Computed values

* LiMgBN2 (R3m, #160): HSE06 computed energy band gap 3.8 eV
* Cs3As2Cl9 (P-3m1, #164): r2SCAN+rVV10 computed energy band gap 2.6 eV
* ZrBeC (P63/mmc, #194): r²SCAN V/N 10 Å^3/atom
* Na2PtO3 (C2/m, #12): PBE net spin moment 0.0 μ_B/atom
* PdSeS (P3m1, #156): r2SCAN+rVV10 density ρ 6.49 g cm⁻³, energy above the convex hull of competing phases 51 meV atom⁻¹, cohesive energy per atom 3.69 eV per atom, DOS at the Fermi level 0.35 per eV per atom
* 2H-NaTaS2: r²SCAN formation energy -1.4 eV per atom
* Lu4O5S (P-3m1): r²SCAN density ρ 9.66 g cm⁻³, energy above the convex hull of competing phases 49 meV atom⁻¹, cohesive energy per atom 7.06 eV per atom
* PdClF (I41, #80): r2SCAN+rVV10 formation energy -1.0 eV per atom
* V2CN (P4/mmm, #123), non-spin-polarized: r²SCAN V/N 9 Å^3/atom
* antiperovskite Mg3AsN (Pm-3m, #221): r²SCAN density ρ 3.62 g cm⁻³, energy above the convex hull of competing phases -35 meV atom⁻¹, cohesive energy per atom 3.45 eV per atom
* SiTeS (R-3, #148): r²SCAN density ρ 2.98 g cm⁻³, energy above the convex hull of competing phases 35 meV atom⁻¹, cohesive energy per atom 3.69 eV per atom
* CsMoCl4 (Cmcm, #63): r2SCAN+rVV10 net spin moment 0.0 μ_B/atom